At the RPBE level, the Ni vacancy on Al-terminated D513 Ni2Al3(10-11) (most stable termination, unreconstructed) (remark: not checked against measurements) shows an E_f,eff (300 °C, stoichiometric bulk reference) of 0.32 eV. At the RPBE level, the W vacancy at the Si-terminated WSi₂(001) surface (C11b structure) (most stable termination, unreconstructed) (remark: not checked against measurements; this ideal face wouldn't be stable in equilibrium; may not be converged with the cell's size) shows an E_f,eff (300 °C, stoichiometric bulk reference) of -0.23 eV.